First-principles data

amorphous Al2O3 surface with an OH density of 7.2 nm⁻², reaction MoF6 → MoF5* + F* at a full inhibitor layer of bis(dimethylamino)dimethylsilane (bound by SiMe2(NMe2)2 + H* → SiC4H12N* + C2H7N; 1.8 per nm²), in-plane cell area 1.11 nm²; optB88-vdW//r²SCAN+rVV10 (remark: not checked against measurements; in the adsorbed product the ligand only bridges to the surface; one patch of a glass that a learned potential made; other bonds change too; the slab has a lower form); ΔE_rxn (separated reactants → adsorbed products) -2.25 eV
dissociation of adsorbed cyclo[C(CF3)CHC(CF3)OSiHO] into cyclo[C(CF3)CHC(CF3)OSiO]* and H* on Ir(211); optB88-vdW//rev-vdW-DF2 (remark: not checked against measurements); energy change of the surface reaction, each species adsorbed on its own -0.55 eV
the reaction cyclo[C(CH2)CHCHCHCH]* + O* → cyclo[C(CH)CHCHCHCH]* + OH* on Ru(0001); r²SCAN+rVV10//rev-vdW-DF2 (remark: not checked against measurements); energy change of the surface reaction, each species adsorbed on its own 0.90 eV
splitting of surface-bound CH3C(CH2)(CH3)N into surface-bound CH3C(CH2)CH3 and one nitrogen adatom on the molybdenum/silicon-terminated (110) face of tetragonal MoSi2; r²SCAN+rVV10//rev-vdW-DF2 (remark: not checked against measurements); energy change of the surface reaction, each species adsorbed on its own -0.53 eV